First-principles data

## Si0.5Ge0.5(100)-(2×1), with one H on each dimer atom, then modified (added O: 0.8 per nm²), recoil ejection of SiO from the surface, kick along the outward normal to the group SiO as a whole with ligands that it shared with its neighbours, which has 3 Si-Ge and 1 O-Si bonds to the surface and whose Si lies 2.83 Å below the highest atom, 1.22 nm² cell at 0 K, one trajectory after a recoil of 10.31 eV
r2SCAN molecular dynamics results
highest force resisting detachment of SiO from the surface: 5.48 eV/Å
upward displacement of the SiO at maximum restoring force: 0.87 angstrom
off-normal angle of the SiO trajectory as it gets clear of the surface: 16 °
E_∥ of SiO as it clears the surface: 0.13 eV
rotation-vibration kinetic energy of the SiO fragment as it breaks free of the surface: 0.19 eV
E_k(slab) when the SiO gets clear of the surface: 0.83 eV